Computed values

Q: What does rev-vdW-DF2 give for an ordered monolayer of the carboxylic acid C7H5F9O2 (R-COOH → RCOO* + ½ H2, R = 1H,1H,2H,2H-perfluorohexyl) on clean Ag(111) (2.78 molecules per nm², 1 per cell)?
A: The n(gauche) for the tail bonds is 0 per cell, the average number of bonds to the surface is 3 per molecule and the avg. bond length, adsorbate O to substrate Ag is 2.39 Å.

Q: What does transition-state theory with Eckart tunneling on r2SCAN-D4//ωB97X-D3(BJ) give for the reaction of Si(OCH3)4 with CH3CH2OH to form Si(OCH2CH3)(OCH3)3 and CH3OH in the gas phase (remark: the same calculation in ωB97M-V missed its lab check on rates)?
A: The log10 rate constant (cm3 molecule-1 s-1, 100 °C, high-P limit) is -26.6, the log10 rate constant (cm3 molecule-1 s-1, 200 °C, high-P limit) is -24.3, the log10 rate constant (cm3 molecule-1 s-1, 300 °C, high-P limit) is -22.7 and the log10 rate constant (cm3 molecule-1 s-1, 400 °C, high-P limit) is -21.6.

Task: estimate the HSE06 at r2SCAN's lattice result for the O_{i}-O_{i} associate in HfO2 (space group Pca21) (charge +2, at a 3-fold site of O, C1 symmetry, local vibrational mode: the 2nd highest of 3, mainly a stretch of O-O) (remark: its lab check passed, but had no case like this).
Answer: vibrational frequency in the harmonic approximation 1010 1/cm

Q: What does r2SCAN give for the 3C polytype of SiC (F-43m) in which sulfur substitutes for 1.56% of the silicon atoms (7.6×10²⁰ dopants per cm³) (periodic array of neutral dopants, at the undoped r2SCAN lattice, site symmetry -43m, no spin-orbit coupling) (remark: not checked against measurements; another form is close in energy, and other methods may prefer it)?
A: The number of free electrons donated by each dopant atom is 2.

Task: estimate the r2SCAN ΔSCF on r2SCAN+rVV10 geometries result for a Zn atom (in CH3Zn; bonded to C, and to 2 O of the surface) of the adsorbed product of the step O-H* + ZnMe2 → O-ZnMe* + CH4 on hydroxylated wurtzite ZnO(0001), with 5.6 bridging OH per nm² (coverage 0.92 per nm²) (remark: its lab check passed, but had no case like this; the slab has an unscreened polarization field; the product may have lower forms).
Answer: Zn 2p3/2 final-state shift vs. the substrate line -0.06 eV

Q: What does LAK on r2SCAN geometries give for an H atom (of a hydroxyl; nearest O at 0.975 and 1.91 Å; its O has In at 2.09 Å (which has 6 O), Zn at 2.12 Å (4 O), In at 2.34 Å (5 O)) at interstitial H (charge -1; as a hydroxyl; nearest metals Zn at 2.4 Å, In at 2.4 Å, Zn at 2.4 Å, In at 2.5 Å and Zn at 2.9 Å) in amorphous InGaZnO_x (In/Ga/Zn molar ratio 5/1/6) (remark: such values missed their lab check, which had only other elements; a learned potential made the glass; the structure isn't a minimum in HSE06; it may ionize in a larger cell; metals trap two of the electrons, and in HSE06 such forms are almost never as stable as charge +1)?
A: The ²H C_Q is 0.265 MHz and the electric-field-gradient (EFG) asymmetry η is 0.01.

Q: What does PBE0-D3(BJ)/SMD//B3LYP-D4 give for the aqueous cleavage of the Si-N bond of Si(OPO(OH)2)(OH)2-NHSiH3 (a cluster model of nitride in phosphoric acid) by HF with H3PO4 (3 further explicit waters, etchant at 1 mol/L, its parts already together, associative path) (remark: this method missed its lab check)?
A: The G_rel of the 3rd intermediate (adduct, T = 25 °C, zero at isolated reactants) is -50.7 kJ mol⁻¹, the ΔG(isolated reactants → Si–N cleavage TS4) at 25 °C is -21.6 kJ mol⁻¹ and the Gibbs free energy of the product complex relative to the separated reactants at 25 °C is -98.9 kJ mol⁻¹.

Task: estimate the harmonic transition-state theory on r2SCAN+rVV10//rev-vdW-DF2 result for the reaction Si2H6* → 2 SiH3* on Co/Si-terminated CoSi(100) precovered with 3.2 Me-amd per nm² (1.56 nm² cell, Me-amd: N,N'-dimethylacetamidinate) (remark: the same calculation in rev-vdW-DF2 missed its lab check on clean surfaces' barriers; the layer has a lower arrangement that the search missed; the saddle has no imaginary mode on a rigid slab; the slab's lower magnetic state isn't used).
Answer: log10 of the reverse rate constant in s⁻¹ at 300 °C, per site at unit coverages 4.1 and log10 of the reactive sticking coefficient at 300 °C, neglecting site blocking by the layer 0.0

Task: estimate the ωB97M-V/SMD//B3LYP-D4 with no outer waters result for the conversion of singlet distorted octahedral [NbOBr(OH)2(H2O)2] to singlet trigonal bipyramidal [NbOBr(OH)2(H2O)] in aqueous solution (balanced by liquid water) (remark: not checked against measurements).
Answer: standard Gibbs energy difference (products − reactants) at 25 °C 16.1 kJ mol⁻¹

Q: What does r2SCAN give for an O atom (bonded to 4 Zn; 2.61 Å from the defect) at an O vacancy with one H 2.3 Å away (charge -1; as H on metal; the missing O was bonded to 1 In and 4 Zn; the metals nearest to the vacant site are Zn at 1.5 Å, Zn at 1.7 Å, Zn at 2.0 Å, Zn at 2.4 Å and In at 2.4 Å) in indium zinc oxide (amorphous, 1 In per 5 Zn) (remark: such values missed their lab check; a learned potential made the glass; it may ionize in a larger cell; metals trap two of the electrons, and in HSE06 such forms are almost never as stable as charge +1)?
A: The ¹⁷O quadrupole coupling C_Q (eQV_zz/h) is -2.87 MHz and the electric-field-gradient (EFG) asymmetry η is 0.27.

Q: What does r2SCAN+rVV10 + harmonic transition-state theory on rescaled r2SCAN geometries and vibrations give for Cl_{i} diffusion in Hf (space group P63/mmc) (in the fastest direction, within the (001) plane, under 1 bar of Cl2, as if the solution stayed dilute and no compound formed) (remark: not checked against measurements; beyond the dilute limit, so only a formal value)?
A: The log10 permeability in atoms/(m·s) at 100 °C is 2.0, the log10 permeability in atoms/(m·s) at 400 °C is 9.1 and the log10 permeability in atoms/(m·s) at 800 °C is 12.4.

Q: What does PBEsol give for a Zr adatom on Zn(0001) (remark: the same calculation in r2SCAN+rVV10 missed its lab check on barriers)?
A: The lowest-barrier direction's hop activation energy is 0.967 eV.

Task: estimate the rev-vdW-DF2 result for Ru(C2H5)Cl(CO)3(ads) → RuCl(CO)3(ads) + C2H5(ads) on mixed-terminated (Al/Ru) RuAl(110).
Answer: Ru–C distance in the transition state, breaking bond 3.14 Å, absolute value of the transition-state imaginary frequency, frozen slab 122 1/cm, net QTAIM charge on the adsorbate in the transition state -2.49 e and zero-point energy correction to the forward activation energy -0.06 eV

Task: estimate the transition-state theory on RPBE with PBEsol's prefactor result for a Ni adatom on Rh(110) (remark: the same calculation in r2SCAN+rVV10 missed its lab check on barriers).
Answer: per-path rate constant for hopping in the direction with the second-lowest barrier at 25 °C 1.2e-07 s⁻¹, per-path rate constant for hopping in the direction with the second-lowest barrier at 100 °C 0.00090 s⁻¹, per-path rate constant for hopping in the direction with the second-lowest barrier at 250 °C 24 s⁻¹ and per-path rate constant for hopping in the direction with the second-lowest barrier at 400 °C 6700 s⁻¹

Task: estimate the HSE06 on r2SCAN geometries result for an O atom (bonded to 3 In and 1 Zn; 3.57 Å from the defect) at interstitial H (charge +1; as a hydroxyl; nearest metals Zn at 2.5 Å, Zn at 2.5 Å, In at 2.7 Å, In at 3.0 Å and In at 3.0 Å) in indium zinc oxide (amorphous, 1 In per 1 Zn) (remark: such values missed their lab check; a learned potential made the glass).
Answer: ¹⁷O quadrupole coupling C_Q (eQV_zz/h) 3.12 MHz

Task: estimate the r2SCAN ΔSCF result for the Al_{Zr}-Ga_{Zr} associate in monoclinic O2Zr (charge 0, atom: Al with 6 O at 1.85 to 2.16 Å, part of the defect) (remark: such values missed their lab check, which had only other elements).
Answer: ΔEB(Al 2p) relative to Al_Zr (q = -1) -0.34 eV, initial-state Al 2p binding-energy shift with respect to the Al_Zr defect with charge -1 -0.38 eV and final-state screening term in ΔEB(Al 2p) relative to Al_Zr(q = -1) 0.04 eV